TiSi$_{2}$(021) (Cmcm)/MgTe(10$\bar{1}$0) (P6$_{3}$mc) junction; r²SCAN+rVV10; d$_{min}$ (film–substrate) 2.63 Å; interface dipole 0.22 eV
Ge(100) (Fd$\bar{3}$m)/SrBi$_{2}$Ta$_{2}$O$_{9}$(100) (Cmc2$_{1}$) junction; r²SCAN+rVV10; d$_{min}$ (film–substrate) 1.84 Å; interface dipole -0.58 eV
Hf$_{2}$Ge(112) (I4/mcm)/TiS$_{3}$(10$\bar{1}$) (P2$_{1}$/m) junction; r²SCAN+rVV10; d$_{min}$ (film–substrate) 2.32 Å; interface dipole -1.58 eV
CuTe(001) (Pmmn)/LaLuO$_{3}$(111) (Pnma) junction; r²SCAN+rVV10; d$_{min}$ (film–substrate) 2.92 Å; interface dipole 0.38 eV
PtSe$_{2}$(0001) (P$\bar{3}$m1)/Ag$_{2}$GeS$_{3}$(010) (Cmc2$_{1}$) junction; r²SCAN+rVV10; d$_{min}$ (film–substrate) 2.60 Å; interface dipole -0.52 eV
WSi$_{2}$(101) (I4/mmm)/Zn$_{2}$SnO$_{4}$(100) (Imma) [spinel (110)] junction; r²SCAN+rVV10; d$_{min}$ (film–substrate) 1.63 Å; interface dipole -1.16 eV
I4/mmm TiAl3(112) on Cmc21 Zn2PN3(100); r²SCAN+rVV10; d$_{min}$ (film–substrate) 2.01 Å; interface dipole 0.68 eV
HfTe$_{3}$(001) (P2$_{1}$/m)/NaErS$_{2}$(10$\bar{1}$4) (R$\bar{3}$m) junction; r²SCAN+rVV10; d$_{min}$ (film–substrate) 3.35 Å; interface dipole -0.17 eV
BaNbO$_{3}$(100) (Pm$\bar{3}$m)/Si$_{3}$Ge(210) (P$\bar{4}$m2) [diamond structure (310)] junction; r²SCAN+rVV10; d$_{min}$ (film–substrate) 1.73 Å; interface dipole -2.51 eV
Cu(110) (Fm$\bar{3}$m)/TiCoSb(110) (F$\bar{4}$3m) junction; r²SCAN+rVV10; d$_{min}$ (film–substrate) 2.40 Å; interface dipole 0.44 eV
TaN(100) (Fm$\bar{3}$m)/HfSiO$_{4}$(110) (I4$_{1}$/amd) junction; r²SCAN+rVV10; d$_{min}$ (film–substrate) 2.12 Å; interface dipole -0.47 eV
Nb$_{3}$Te(110) (Pm$\bar{3}$n)/AlP(110) (F$\bar{4}$3m) junction; r²SCAN+rVV10; d$_{min}$ (film–substrate) 2.46 Å; interface dipole -1.13 eV